First-principles data

Compound, Space group, Method, Result
tetragonal Tl₂MgSiS₄, "I4̄2m, tetragonal", r²SCAN, minimum Si–S interatomic distance 2.15 angstrom; minimum Mg–S interatomic distance 2.48 angstrom; minimum Tl–Tl interatomic distance 3.15 angstrom
CaCoIr, Imma, r²SCAN, minimum Co–Ir interatomic distance 2.59 angstrom; minimum Ca–Ir interatomic distance 2.97 angstrom
monoclinic Ca₂UPuN₄, "P2/m, monoclinic", r²SCAN, minimum U–N interatomic distance 2.25 angstrom; minimum Pu–N interatomic distance 2.42 angstrom; minimum Ca–N interatomic distance 2.52 angstrom
C12H8AgF3N2O4S, P-1, r2SCAN+rVV10, minimum Ag–N interatomic distance 2.21 angstrom
monoclinic LiTlNd₂Mo₄O₁₆, "C2/c, monoclinic", r²SCAN, minimum Mo–O interatomic distance 1.73 angstrom; minimum Li–O interatomic distance 2.01 angstrom; minimum Nd–O interatomic distance 2.37 angstrom; minimum Tl–O interatomic distance 2.77 angstrom
hexagonal BaCo₂In₉, "P6/mmm, hexagonal", r²SCAN, minimum Co–In interatomic distance 2.51 angstrom; minimum Ba–In interatomic distance 3.83 angstrom
Cs2CdCl3F, Immm, r2SCAN+rVV10, minimum Cd–F interatomic distance 2.26 angstrom; minimum Cd–Cl interatomic distance 2.62 angstrom; minimum Cs–Cl interatomic distance 3.36 angstrom
trigonal AgCdScCl₆, "P3̄1c, trigonal", r2SCAN+rVV10, minimum Sc–Cl interatomic distance 2.49 angstrom; minimum Cd–Cl interatomic distance 2.62 angstrom; minimum Ag–Cl interatomic distance 2.74 angstrom